At the DFT (PBEsol) level, Mn3Fe9NiPd2 (Cm) (on the lattice of Mn3Fe9Co2Ni) (remark: doubtful) shows a density of electronic states g(E) within roughly 0.4 eV on either side of the Fermi level of 1.381 states/eV per atom, a spin polarization near the Fermi level of 3.33 % and a largest local magnetic moment (spin contribution) of 0.986 Bohr magnetons.
At the r2SCAN+D3(BJ) level, HfS4W (C2/m) shows a density of electronic states g(E) within roughly 0.2 eV on either side of the Fermi level of 0.499 states/eV per atom.
According to r2SCAN meta-GGA, GeO3Ti (P4mm) (under 12 GPa) has a volume of 11.2 Å³ per atom.
According to DFT (PBEsol), YFe2 (Fd-3m) has a volume of 15.0 Å³ per atom.
At the LC-ωPBE level, AgBa2LiP2 (P-6m2) shows a computed minimum direct band gap of 5.659 eV.
At the r2SCAN+rVV10 level, cobalt thiogallate (P-3m1) shows a net magnetization of 0.14 Bohr magnetons per atom.
In experiments on Fe2P (P-62m), the formation enthalpy is -160.25 kJ/mol (298 K). According to MACE-MPA-0 (machine-learned potential), diiron phosphide (I4/mcm) has a formation enthalpy of -0.24 eV atom⁻¹.
At the WC level, AgGaTe4Zn2 (I-42m) shows a computed minimum direct band gap of 0.625 eV.